{"formula": "Y2Sc3N5", "sg": "Immm", "xc": "PET-MAD-S 1.6 (machine-learned potential)", "lowest zone-center optical phonon frequency (negative if imaginary) [cm^-1]": 140.0}
{"formula": "SnInAg₉Au", "sg": "P4mm", "case": "+2% strain along [001], no Poisson relaxation", "xc": "PBE", "average DOS within approximately ±0.4 eV of the Fermi level [states/eV per atom]": 0.303, "strain energy E_s [meV per atom]": 2.881, "axial stress under uniaxial loading (tensile positive) [GPa]": 2.046}
{"formula": "AlCuTi₂", "sg": "P3m1", "xc": "r2SCAN", "average DOS within approximately ±0.2 eV of the Fermi level [states/eV per atom]": 0.540, "Fermi velocity averaged over the Fermi surface [10⁵ m/s]": 2.833}
{"formula": "PbSi₅C₆", "sg": "P3m1", "xc": "PBEsol", "atomic volume [Å^3/atom]": 11}
{"formula": "LuYAl2O6", "sg": "Imm2", "xc": "PBE", "atomic volume [Å^3/atom]": 10}
{"formula": "CuAgCl₂", "sg": "R-3m", "case": "at a pressure of 16 GPa", "xc": "PBE+D3", "calculated bandgap [eV]": 0.3}
{"formula": "NiPdSi", "sg": "P-62m", "xc": "PBEsol", "average DOS within approximately ±0.2 eV of the Fermi level [states/eV per atom]": 0.233}
{"formula": "MoTaC₂", "sg": "P-6m2", "xc": "PET-OMat-S (machine-learned potential)", "polycrystalline shear modulus in the Voigt-Reuss-Hill approximation [GPa]": 80.76, "Young's modulus (Voigt–Reuss–Hill average) [GPa]": 217.9, "C11 [GPa]": 330.1, "C12 [GPa]": 260.0, "C13 [GPa]": 105.9, "C33 [GPa]": 569.0}
{"formula": "ordered Zr₂Al₀.₅In₀.₅N", "sg": "P-6m2", "case": "using the Ti₄AlInN₂ cell parameters", "xc": "r2SCAN", "average DOS within approximately ±0.2 eV of the Fermi level [states/eV per atom]": 0.321}
{"formula": "NbNiO₄", "sg": "Immm", "case": "using the FeNbO₄ cell parameters", "xc": "r2SCAN", "net spin moment [Bohr magnetons per atom]": 0.0}
{"formula": "In₂GeSiO₇", "sg": "Cm", "xc": "r2SCAN", "remark": "doubtful", "orientationally averaged effective hole mass (harmonic average) [m_0]": 2.140}
{"formula": "Ru₂Sr₃S₇", "sg": "C2/m", "case": "at a pressure of 1 GPa", "xc": "r2SCAN", "atomic volume [Å^3/atom]": 21}
{"formula": "PbHg₂MgS₄", "sg": "P3m1", "xc": "PBE+D3", "orientationally averaged effective hole mass (harmonic average) [m_0]": 0.321}
{"formula": "rock-salt SrS", "sg": "Fm-3m", "xc": "LDA", "calculated bandgap [eV]": 2.2, "experiment": "band gap 4.1 eV (298 K)"}
{"formula": "Li4V3Cr5O16", "sg": "Cm", "xc": "r2SCAN", "net spin moment [Bohr magnetons per atom]": 0.6}
{"formula": "CoCl₂", "case": "sheet, +1.5% uniaxial strain along the shortest lattice vector", "xc": "PBE", "remark": "without LO-TO splitting", "maximum zone-center phonon frequency (no LO-TO splitting) [cm^-1]": 243}
{"formula": "WMoSe4", "sg": "P-3m1", "xc": "PBE+D3(BJ)", "a-axis length [Å]": 3.279, "unit-cell parameter c [Å]": 25.52, "theoretical density [g/cm^3]": 8.325, "mean nearest-neighbour distance [Å]": 2.532}
{"formula": "ZrMoN2", "sg": "P-6m2", "xc": "r2SCAN", "a-axis length [Å]": 2.983, "unit-cell parameter c [Å]": 5.699, "theoretical density [g/cm^3]": 8.136, "mean nearest-neighbour distance [Å]": 2.192, "d_min(Mo–first shell) [Å]": 2.146, "distance from Mo to its farthest first-shell neighbor [Å]": 2.146}
{"formula": "ordered Si₀.₇₅Ge₀.₂₅O₂", "sg": "C2", "xc": "PBEsol", "static dielectric constant κ": 4}
{"formula": "Cd4Cr2O7", "sg": "P63/mmc", "xc": "PBE+U", "maximum atom-resolved spin moment [μB]": 3.110}
{"formula": "ordered W₀.₂₅Mo₀.₇₅Te₂", "sg": "Pmm2", "xc": "GW (G0W0 from PBE)", "calculated minimum direct energy gap [eV]": 1.074}
{"formula": "CuPt-ordered InGaP2", "sg": "R3m", "case": "+1.5% uniaxial strain along [0001], other dimensions held", "xc": "PBEsol", "mean nearest-neighbour distance [Å]": 2.417, "d_min(Ga–first shell) [Å]": 2.368, "distance from Ga to its farthest first-shell neighbor [Å]": 2.428}
{"formula": "YLuSi2O7", "sg": "C2", "case": "-1.6% uniaxial strain along [001]", "xc": "PBEsol", "atomic volume [Å^3/atom]": 13}
{"formula": "ordered InGa₀.₅Al₀.₅Se₃", "sg": "P-6m2", "xc": "PBE", "theoretical density [g/cm^3]": 5.219, "mean nearest-neighbour distance [Å]": 2.606, "a-axis length [Å]": 4.236, "unit-cell parameter c [Å]": 16.39, "average first-shell bond length around the Se site [Å]": 2.643}